First-principles data

* Ga-Zn-O in the amorphous phase (Ga:Zn at. ratio 1:1), Ga atom (bonded to 4 O; 3.89 Å from the defect) at an O vacancy (charge 0; the missing O was bonded to 1 Ga and 3 Zn; nearest metals Zn at 1.6 Å, Zn at 1.6 Å, Zn at 1.9 Å, Ga at 2.2 Å and Ga at 3.2 Å): r²SCAN (remark: not checked against measurements; a learned potential made the glass; with the core hole its sign may differ) initial-state contribution to the Ga 1s binding energy shift from the average over Ga atoms in the defect-free film 0.23 eV, initial-state Ga 1s core-level binding energy shift relative to the same atom in the defect-free structure -0.06 eV